Computed values

| Compound | Space group | Case | Functional | Volume [Å³/atom] |
|---|---|---|---|---|
| Ta7Mo | P4/mmm | -1% biaxial strain in the (001) plane | SevenNet-0 (machine-learned potential) | 17.8 |